Q: What does PET-OMATPES, in a cluster expansion on structures that the potential relaxed and DFT didn't give for TaVO4 (space group I41md) (pair: Ta V)?
A: The E$_{ord}$ (MLIP-CE) is 28 meV per atom.